Computed values

formula, space group, system, theory, remark, result
CdZn3SiO6, R3m, -, GW (G0W0@HSE06), -, calculated band gap Eg 2.1 eV
BeZnSeTe, Pmm2, -3% biaxial strain in the (010) plane, DFT (r2SCAN), -, strain energy per atom 16.96 meV atom⁻¹; average in-plane stress (tensile positive) -4.094 GPa
Ti4S5Te3, Pm, -, MS-PBEl, -, DOS near EF (about ±0.4 eV) 0.346 states/eV per atom
Cs2TaCl6, P-3m1, -, DFT (r2SCAN), -, DOS near EF (about ±0.2 eV) 1.203 states/eV per atom
Y2Zn17, R-3m, (0001) in-plane biaxial strain of +2.4%, DFT (r2SCAN), -, DOS near EF (about ±0.4 eV) 0.238 states/eV per atom; strain energy per atom 10.82 meV atom⁻¹; average in-plane stress (tensile positive) 4.707 GPa
PbNiPt2O6, Cmmm, -, mTASK, -, DOS near EF (about ±0.2 eV) 0.361 states/eV per atom
Cd3HfRh8, P3m1, -, hybrid DFT (HSE06), -, DOS near EF (about ±0.4 eV) 0.442 states/eV per atom
YNi2Zn, Pmma, -, PET-OMat-S (machine-learned potential), without LO-TO splitting, highest Γ-point phonon frequency 291 1/cm